First-principles data

MS1 run on HfIr6V [#225] (remark: doubtful: it includes the strain energy of another functional's geometry) finished: formation energy = -0.66 eV per atom
BEEF-vdW run on AgCo2NiRh2 [#38] finished: magnetic moment = 1.00 μB per atom
PBEsol+SOC run on CoFe4Sn2 [#166], at 12 GPa finished: density of states within about 0.2 eV of the Fermi level = 0.670 states/eV per atom, largest spin moment on one atom = 2.452 μB, largest orbital moment on one atom, in size = 0.060 μB
HSE06 run on SnPbCd2Br4I4 [P-1], +2.25% biaxial strain in the (100) plane, other dimensions held finished: calculated smallest direct gap = 3.230 eV, hole mass (harmonic mean over directions) = 1.182 m_e